Computed values

We ran DFT (PBEsol) on tetragonal HgBeSe$_{2}$ (I-42d) (temperature: 300) and found that its lattice thermal conductivity along c at 300 K by the Boltzmann equation in PBEsol is 1.72 W/(m K).
When tetragonal BeSiSb$_{2}$ (I-42d) (temperature: 300) is calculated with DFT (PBEsol), the lattice thermal conductivity along c at 300 K by the Boltzmann equation in PBEsol is 66.76 W/(m K).